Computed values

ScBe5 (space group P6/mmm) by DFT-r2SCAN => ΔE_f -0.21 eV/atom
LiSr₂RuO₆ (space group P2₁/c, monoclinic) by DFT-r2SCAN => D(E_F) 0.38 per eV per atom
Sr₂Rh₃CuBi₄ (space group P4̄m2, tetragonal) by r2SCAN+rVV10 => intraband plasma frequency 3.99 eV, v_F,rms 4.79 ×10⁵ m/s, bulk resistivity × electron mean free path 15.8 ×10⁻¹⁶ Ω m², smallest intraband plasma frequency 2.84 eV, largest intraband plasma frequency 4.45 eV, resistivity scaling figure of merit ρλ for the best axis 12.9 ×10⁻¹⁶ Ω m²
Hf₄Se (space group I4̄2d, tetragonal) by DFT-r2SCAN (remark: metallic, and in good metals electrons carry most of the heat) => Pugh ratio (K/G) 2.25, compressional wave velocity 3.94 km s⁻¹, shear sound velocity 2.08 km s⁻¹, average sound velocity 2.32 km s⁻¹, Debye temperature θ_D 250 K, amorphous limit of the lattice thermal conductivity 0.59 W/m-K
LaPt₂ (space group P6/mmm, hexagonal) by DFT-r2SCAN => site-projected magnetic moment of Pt 0.14 μB
Sc₃Co₂In₃ (space group Immm, orthorhombic) by DFT-r2SCAN => nearest-neighbour bond length d(Sc–Co) 2.65 angstrom, nearest-neighbour bond length d(Co–In) 2.66 angstrom, nearest-neighbour bond length d(Sc–In) 3.10 angstrom
SrMg₁₁Au (space group C2/m, monoclinic) by DFT-r2SCAN (remark: metallic, and in good metals electrons carry most of the heat) => Pugh ratio (K/G) 1.65, compressional wave velocity 4.96 km s⁻¹, shear sound velocity 2.87 km s⁻¹, average sound velocity 3.19 km s⁻¹, Debye temperature θ_D 331 K, amorphous limit of the lattice thermal conductivity 0.72 W/m-K
Sc₂SbTe (space group P4/mmm, tetragonal) by r2SCAN+rVV10 => reflectance at 450 nm 36 %, reflectance at 550 nm 34 %, reflectance at 633 nm 34 %, reflectance at 650 nm 34 %
Zr₂VCo₂ (space group Immm, orthorhombic) by DFT-r2SCAN => K_0 165 GPa
Y2ZnIn (space group P4/mmm) by DFT-r2SCAN => Y 4d orbital occupancy per atom 2.3, yttrium 4d band centre (filled states only, Fermi level at zero) -1.79 eV, Zn 3d orbital occupancy per atom 9.9, zinc 3d band centre (filled states only, Fermi level at zero) -7.22 eV, In 5s orbital occupancy per atom 1.2, indium 5s band centre (filled states only, Fermi level at zero) -5.77 eV
Pt₂Ag₃Au₂ (space group C2/m, monoclinic) by DFT-r2SCAN => Pt 5d orbital occupancy per atom 9.2, platinum 5d band centre (filled states only, Fermi level at zero) -2.40 eV, Ag 4d orbital occupancy per atom 9.8, silver 4d band centre (filled states only, Fermi level at zero) -4.50 eV, Au 5d orbital occupancy per atom 9.8, gold 5d band centre (filled states only, Fermi level at zero) -4.25 eV
GaRhSe₃ (space group Pnma, orthorhombic) by r2SCAN+rVV10 => E(VB) − E(VB−1) 0.00 eV
KCd₂Zn₂As₂P (space group R3̄m, rhombohedral) by DFT-r2SCAN => electric field gradient (EFG) V_zz at potassium nuclei -1.62 ×10²¹ V/m², asymmetry parameter of the electric field gradient at K 0.00, absolute value of eQV_zz/h at the potassium nucleus 2.35 MHz, highest-frequency K NQR line 1.18 MHz, electric field gradient (EFG) V_zz at cadmium nuclei -4.98 ×10²¹ V/m², asymmetry parameter of the electric field gradient at Cd 0.00
Sc₅HfPt₆ (space group Immm, orthorhombic) by DFT-r2SCAN => (ρλ)_max (worst transport axis) 10.3 ×10⁻¹⁶ Ω m²
SrIn₃Ga (space group I4mm, tetragonal) by DFT-r2SCAN => spectral width of the hyperbolic regime 0.13 eV, mean ε2 over 800–2500 nm (interband only, no Drude term) 26
RbPd2Se3 (space group R-3m) by r2SCAN+rVV10 => electron effective mass 0.35 m_e